Calculated properties

Compound & Case & Functional & Remark & Result \\
\hline
MoF$_6$ on unpassivated AlN(10$\bar{1}$0) & non-dissociative adsorption, θ = 1.08 nm⁻² & RPBE-D3//r2SCAN+rVV10 & not checked against measurements; its spin isn't that in which it was relaxed; the gap nearly closes, so it's sensitive to the cell and method; at best metastable, as a reacted form is lower in r2SCAN+rVV10 & adsorption energy (negative if bound) -2.34 eV \\
Ti(OMe)4 adsorbed on bare monoclinic HfO2(-111) & coverage 0.76 per nm², intact & ωB97M-V//r2SCAN+rVV10 & not checked against measurements; counts from the monomer, though the vapour can be largely dimers & adsorption energy (negative if bound) -4.01 eV \\
adsorbed W(CO)$_6$ on a bare β-Si$_3$N$_4$ (0001) surface & non-dissociative adsorption, θ = 0.67 nm⁻² & rev-vdW-DF2//r2SCAN+rVV10 & not checked against measurements; the surface is metastable, as it has a lower form & adsorption energy (negative if bound) -4.83 eV \\
ZrCl$_4$ on alpha-Al$_2$O$_3$(0001) bearing 5.1 singly coordinated OH and 5.1 bridging OH per nm² & non-dissociative adsorption, θ = 0.73 nm⁻² & r2SCAN+rVV10 & not checked against measurements; a bond of the surface opens & adsorption energy (negative if bound) -2.06 eV \\
HCHO adsorbed on Mo(110) precovered with 2.3 (EtCp) per nm² & 1.75 nm² cell & RPBE//rev-vdW-DF2 & the same calculation in rev-vdW-DF2 missed its lab check on clean surfaces & adsorption energy (negative if bound) -1.21 eV \\
InMe3 adsorbed on Ge(100)-(2×1), with one SH and one H on each dimer, and every SH on the same side of the row & coverage 0.78 per nm², intact & r2SCAN+rVV10 & not checked against measurements; at best metastable, as a reacted form is lower in r2SCAN+rVV10 & adsorption energy (negative if bound) -0.75 eV \\
CO* on Al/Co-terminated CoAl(110) precovered with 5.5 AlCl/nm² & slab area 0.91 × 10⁻¹⁴ cm² per cell & r2SCAN+rVV10//rev-vdW-DF2 & the same calculation in rev-vdW-DF2 missed its lab check on clean surfaces; the slab's lower magnetic state isn't used & adsorption energy (negative if bound) -2.51 eV; change in adsorption energy from the clean surface (positive if weaker) 0.01 eV \\
O2 adsorbed on bare tetragonal SrTiO3(001), SrO-ended & coverage 0.83 per nm², intact & rev-vdW-DF2//r2SCAN+rVV10 & not checked against measurements; the real surface's reconstruction is left out & adsorption energy (negative if bound) -0.26 eV \\
aniline adsorbed on α-cristobalite SiO2(101) with 4.9 Cl per nm² & non-dissociative adsorption, θ = 0.61 nm⁻² & rev-vdW-DF2//r2SCAN+rVV10 & not checked against measurements & adsorption energy (negative if bound) -0.38 eV \\
HNMe2 adsorbed on graphite(0001) & coverage 0.77 per nm², intact & r2SCAN+rVV10 & - & adsorption energy (negative if bound) -0.35 eV \\
Rh(CH2CHCH2)3 adsorbed on Rh(211) precovered with 2.2 CH2CHCH2 per nm² & 1.78 nm² cell & r2SCAN+rVV10//rev-vdW-DF2 & the same calculation in rev-vdW-DF2 missed its lab check on clean surfaces; the slab's lower magnetic state isn't used & adsorption energy (negative if bound) -2.78 eV \\
Ru(acac)2(CO)2 adsorbed on Ru(0001) precovered with 5.7 CO per nm² & 1.59 nm² cell, acac: acetylacetonate & optB88-vdW//rev-vdW-DF2 & the same calculation in rev-vdW-DF2 missed its lab check on clean surfaces & adsorption energy (negative if bound) -2.66 eV; change in adsorption energy from the clean surface (positive if weaker) 0.10 eV \\
CH$_3$NCH$_2$ adsorbed on the Si-terminated Mo$_3$Si(110) surface precovered with 11.8 Si atoms/nm² & slab area 1.35 × 10⁻¹⁴ cm² per cell & rev-vdW-DF2 & this method missed its lab check on clean surfaces & adsorption energy (negative if bound) -1.91 eV; change in adsorption energy from the clean surface (positive if weaker) -0.23 eV \\
NH2 adsorbed on Pt(111), with a quarter layer of O in fcc hollows (2×2) & coverage 0.94 per nm², intact & r2SCAN+rVV10 & not checked against measurements & adsorption energy (negative if bound) -2.30 eV \\
Si$_3$H$_8$ on nickel-terminated δ-Ni$_2$Si(100) (axes b < a < c) with a pre-existing CO coverage of 5.7 per nm² & slab area 1.05 × 10⁻¹⁴ cm² per cell & RPBE//rev-vdW-DF2 & the same calculation in rev-vdW-DF2 missed its lab check on clean surfaces; the layer rearranges into a higher form than its reference, and a lower one may exist; it may split as it lands & adsorption energy (negative if bound) -0.21 eV \\
ClF$_3$ over fluorinated c-In$_2$O$_3$(111) (bixbyite, 3.4 F_br per nm²) & non-dissociative adsorption, θ = 0.56 nm⁻² & rev-vdW-DF2//r2SCAN+rVV10 & not checked against measurements; partly dissociated, with a bond stretched by over 18%; at best metastable, as a reacted form is lower in r2SCAN+rVV10 & adsorption energy (negative if bound) -1.30 eV \\
CH$_3$-precovered (5.4 nm⁻²), Si-terminated CoSi$_2$(111) with adsorbed Co(CH$_2$CHCH$_2$)(CO)$_3$ & slab area 1.49 × 10⁻¹⁴ cm² per cell & r2SCAN+rVV10//rev-vdW-DF2 & the same calculation in rev-vdW-DF2 missed its lab check on clean surfaces; the surface itself rearranges & adsorption energy (negative if bound) -1.83 eV \\
IrF$_6$ adsorbed on Si-terminated IrSi(011) (axes b < a < c) precovered with 7.6 Cl per nm² & slab area 1.57 × 10⁻¹⁴ cm² per cell & optB88-vdW//rev-vdW-DF2 & the same calculation in rev-vdW-DF2 missed its lab check on clean surfaces & adsorption energy (negative if bound) -2.60 eV \\
Ir(acac)3 adsorbed on Ir(211) precovered with 5.5 NH per nm² & 1.82 nm² cell, acac: acetylacetonate & rev-vdW-DF2 & this method missed its lab check on clean surfaces; the layer rearranges into a higher form than its reference, and a lower one may exist; the search may have missed a lower arrangement of the layer & adsorption energy (negative if bound) -1.30 eV; change in adsorption energy from the clean surface (positive if weaker) 1.93 eV \\
AlH(CH$_3$)$_2$* on Al/Sc-terminated Al$_3$Sc(111) precovered with 5.2 I*/nm² & slab area 1.16 × 10⁻¹⁴ cm² per cell & rev-vdW-DF2 & this method missed its lab check on clean surfaces; an adsorbed state may be short-lived & adsorption energy (negative if bound) -1.17 eV \\
Ti(CH3)Cl3 adsorbed on Al-terminated γ-TiAl(110) precovered with 3.7 CH3CH(CH2)CH3 per nm² & slab area 1.37 × 10⁻¹⁴ cm² per cell & optB88-vdW//rev-vdW-DF2 & the same calculation in rev-vdW-DF2 missed its lab check on clean surfaces; the layer rearranges into a higher form than its reference, and a lower one may exist; may include a further rebuilding of the surface & adsorption energy (negative if bound) -0.58 eV; change in adsorption energy from the clean surface (positive if weaker) 1.81 eV \\
CH3 adsorbed on Si-terminated C54-TiSi2(111) precovered with 5.9 I per nm² & 1.36 nm² cell & optB88-vdW//rev-vdW-DF2 & the same calculation in rev-vdW-DF2 missed its lab check on clean surfaces; the layer has a lower arrangement that the search missed & adsorption energy (negative if bound) -2.06 eV; change in adsorption energy from the clean surface (positive if weaker) 0.05 eV \\
EtOH adsorbed on GaN(10-10), with one OH on each top Ga and one H on each top N & coverage 1.01 per nm², intact & RPBE-D3//r2SCAN+rVV10 & not checked against measurements & adsorption energy (negative if bound) -0.66 eV \\
Al(N(CH3)2)3 adsorbed on Al-terminated θ-CuAl2(001) precovered with 8.2 Cl per nm² & slab area 1.83 × 10⁻¹⁴ cm² per cell & optB88-vdW//rev-vdW-DF2 & the same calculation in rev-vdW-DF2 missed its lab check on clean surfaces; the surface itself rearranges & adsorption energy (negative if bound) -0.96 eV \\